DFT results

With r2SCAN, we obtain for GdYGa2Al2 [P-6m2] a maximum local moment m_max of 7.20 μB, a saturation magnetisation μ_0M_s of 0.00 T, an unsigned degree of spin polarisation at EF of 0.0 % and an E(lowest non-FM order) − E(FM) of -11 meV per magnetic atom.
With r2SCAN+rVV10, we obtain for Ta3I6Br [I4/m] a cell volume per atom of 33 Å³ per atom.
Calculations on rhombohedral Zn₂Pt₃O₈ [R3m] with r2SCAN yield a density ρ of 8.69 g/cc, a decomposition energy ΔEd (compound minus competing phases) of 62 meV per atom and an E_coh of 4.17 eV atom⁻¹.
With r2SCAN, we obtain for orthorhombic Cu₃PO₄ [Pmn2₁] a calculated E_gap of 0.5 eV.